Simulation summary

a 3-atom Ni cluster on α-cristobalite SiO2(101) with 4.9 single silanols per nm², lowest form found, unreacted with the surface; r2SCAN+rVV10 (remark: this method missed its lab check; rests on an intact structure that is metastable against reacting with the surface; the flat form isn't level); binding energy per atom against isolated adatoms (positive if bound) 0.97 eV; energy per atom relative to the bulk metal 2.70 eV; binding energy per atom against free atoms (positive if bound) 2.15 eV
RuH2(PF3)3(ads) → RuH(PF3)3(ads) + H(ads) on the Ru(0001) surface; optB88-vdW//rev-vdW-DF2 (remark: this method puts whole depositions too far uphill); reaction energy (each species adsorbed separately) -0.19 eV
Si(100)-(2×1):Cl with Cl–Si–Si–Cl dimers, C atom (in CH3; bonded to 3 H, and to Si of the surface) of reacted AlMe2(OiPr) (split into C4H10AlClO (with Cl from the slab, with no bond to the surface) and CH3 (on Si)), coverage = 0.85/nm2; PBEsol ΔSCF on r2SCAN+rVV10 geometries (remark: its lab check passed, but had no case like this; other products may be lower); core-level C 1s binding energy (from the vacuum level of the adsorbate-free surface, calibrated to one measured line) 289.29 eV
MoO2Cl2(a) → MoO2Cl(a) + Cl(a) on the Mo(321) surface with a preadsorbed oxygen density of 10.8 atoms/nm², A = 1.11 nm²; optB88-vdW//rev-vdW-DF2 (remark: the same calculation in rev-vdW-DF2 missed its lab check on clean surfaces' barriers; the layer rearranges into a higher form than its reference, and a lower one may exist; further bonds break past the saddle); energy of the transition state relative to the gas-phase reactant -2.44 eV
InGaZnO4 (amorphous, quench rate = 270 K/ps), In atom (bonded to 6 O at 2.07 to 2.42 Å), sample 7, generated by quenching, no defect introduced; LAK on r2SCAN geometries (remark: such values missed their lab check, which had only other elements; a learned potential made the glass); quadrupole coupling C_Q of ¹¹⁵In -259 MHz
the head-to-tail 90° domain wall on (011) in polar orthorhombic (Pca21) HfO2, a twin that exchanges b and c, by the operation (a,c,-b); DFT (PBEsol) (remark: not checked against measurements); wall energy 585.5 mJ/m²; barrier for the whole wall to move one step (with oxygen staying in its cation tetrahedron) 129.8 mJ/m²; change in polarization across the wall (with oxygen staying in its cation tetrahedron) 77.1 μC/cm²
antipolar orthorhombic (Pbca) Hf0.5Zr0.5O2 with Si on 6.25% of the cation sites, clamped to the polar phase's (111) plane at -1% biaxial strain, in its own lowest orientation, one quasi-random Hf15Zr15Si2O64 cell; DFT-LDA (remark: not checked against measurements); shortest edge of the pseudocubic cell 4.946 Å; middle edge of the pseudocubic cell 4.986 Å; longest edge of the pseudocubic cell 5.155 Å
gas-phase dissociative ionization e⁻ + RuMeCl2 → RuMeCl⁺ + Cl + 2 e⁻; ωB97M-V//ωB97X-D3(BJ) (remark: not checked against measurements); thermochemical threshold energy at 0 K 11.77 eV
an interstitial O2 molecule in amorphous In-Ga oxide (In:Ga = 1:2), at a site beside a void where it rests at charge 0 as a triplet O2 molecule, with O bonded to In at 2.61 Å, and O bonded to no metal; HSE06 (relaxed in HSE06) (remark: a learned potential made the glass; not checked against measurements, and a related check on crystals missed; one site in one model); effective correlation energy U 0.17 eV
adlayer of atomic Ti on Si/Ti-terminated C54-TiSi2(131) (axes a < b < c), A = 1.11 nm²; r2SCAN+rVV10//rev-vdW-DF2 (remark: not checked against measurements; the program warned about an electronic state); mean formation energy per adsorbate (16.3 per nm², against Ti(s)) 0.08 eV
4H-SiC (P63mc), Sc on Si's site next to Si on C's site, 4H polytype, charge 0, C3v symmetry, local vibrational mode: the only one, 2-fold degenerate, in a phonon gap; PBEsol at r2SCAN's lattice (remark: its lab check passed, but had no case like this); harmonic wavenumber 624 cm-1
a-InGaO (In:Ga = 1:5), Ga atom (neighbours O at 1.84, 1.87, 1.90 and 1.98 Å; nearest metal In at 2.96 Å; 4.84 Å from the defect) at an O vacancy holding one H (charge 0; as H on metal; the missing O was bonded to 3 Ga; nearest metals Ga at 1.6 Å, Ga at 1.9 Å, Ga at 2.3 Å, Ga at 3.4 Å and Ga at 3.6 Å); HSE06 on r2SCAN geometries (remark: a learned potential made the glass; this form is never the stable one in HSE06); net s spin on the atom (in its PAW sphere) 0.005 electrons; net p spin on the atom (in its PAW sphere) 0.006 electrons; net d spin on the atom (in its PAW sphere) 0.005 electrons
gas-phase reaction WO2F → WO2 + F; r2SCAN-D4//PBE0-D3(BJ); reaction enthalpy at 298 K 613.0 kJ/mol
Si adatom on a freestanding 2H-WSe2 monolayer; dielectric-dependent range-separated hybrid r2SCAN (remark: a charge is only barely stable); most stable charge with Fermi level in mid gap 0.00 e; highest stable charge 2 e; lowest stable charge -1 e
periclase (magnesium monoxide), point defect B_Mg, uncharged, unpaired electrons: 1, B shifted off its ideal site, 1E20 defects per cm³; HSE06 (partly with r2SCAN force constants) + T-matrix and Boltzmann transport (remark: the same calculation in r2SCAN missed its lab check; leaves out scattering by the defect's spin or reorientation); lattice thermal conductivity at 200 K 61.1 W/(m K); lattice thermal conductivity at 400 K 31.2 W/(m K); lattice thermal conductivity at 600 K 20.8 W/(m K)
Cu(100) with 1.0 Cl per nm² on its terrace, etch step *Cu + *Cl → CuCl(g) (the Cu is an adatom, and takes Cl from the terrace), 1.01 nm² cell; RPBE//r2SCAN+rVV10 (remark: not checked against measurements; a higher saddle may lie on the way); activation barrier 0.19 eV; reverse barrier (from the adsorbed products) 0.19 eV; overall barrier (largest rise from any state to a later one, desorption included) 1.92 eV
Si dangling bond back-bonded to two Si and one O near the SiO2/Si(001) interface, 1.2 Å into the Si from interface 1, total charge 0, reaction: Si-H + H2O → Si-OH + H2; HISS (remark: one path at one site in one model; the products have a lower arrangement; not checked against measurements); energy of the final state relative to the neutral passivated site alone and H2O in the gas -0.17 eV
gaseous IrCp(CO)(PF3), name: carbonyl(cyclopentadienyl)(trifluorophosphine)iridium; r2SCAN-D4//ωB97X-D3(BJ) (remark: not checked against measurements); vertical ionization energy 7.67 eV; adiabatic ionization energy 7.38 eV; adiabatic electron affinity 0.61 eV; anion vertical detachment energy 1.58 eV
beta-Si3N4 (0001) surface, 6.0 NH2/nm² + 6.0 NH/nm², reaction N-H* + SiMe3(NHSiMe3) → N-SiMe3* + SiMe3(NH2) (first ligand exchange), surface supercell of 1.50 nm²; rev-vdW-DF2//r2SCAN+rVV10 (remark: not checked against measurements); adsorption energy before reaction (negative if bound) -0.55 eV; reaction energy (from the separated reactants to the separated products) -0.16 eV; reaction energy (from the separated reactants to the adsorbed products, before desorption) -0.59 eV; desorption energy of the gaseous product 0.44 eV
gaseous trimethylantimony (SbMe3), C atom (bonded to 3 H and Sb; one of 3 alike), free gas-phase molecule; r2SCAN ΔSCF on r2SCAN+rVV10 geometries (remark: its lab check passed, but lacked some of these elements); core-level C 1s binding energy (from the vacuum level, calibrated to one measured line) 289.76 eV; core-level C 1s binding-energy shift (relative to C bonded to 4 H in gaseous CH4) -1.08 eV; initial-state part of the C 1s shift (relative to C bonded to 4 H in gaseous CH4) 0.26 eV; final-state (screening) part of the C 1s shift (relative to C bonded to 4 H in gaseous CH4) -1.34 eV